First-principles data

L12 FePt₃, +1.5% uniaxial strain along [110] / DFT-HSE06 (remark: not the ground state) / lowest optical-branch frequency at the BZ center (negative for an imaginary mode) 106.7 cm-1